- LiHg2BSe4 [I-4], +1.5% biaxial strain in the (001) plane: PBEsol volume 23 Å³/atom
- MgPb2N6C6O6 [R-3]: PBEsol (remark: doubtful: the cell isn't fully relaxed) formation energy -0.9 eV/atom
- GaAl5SbAs5 [P3m1]: LDA formation energy -0.4 eV/atom
- Rh2Ta [Cmcm], -3.6% equibiaxial strain in (010), other strain components zero: SevenNet-l3i5 (machine-learned potential) lowest optical phonon at the zone centre (negative if imaginary) 77.41 cm⁻¹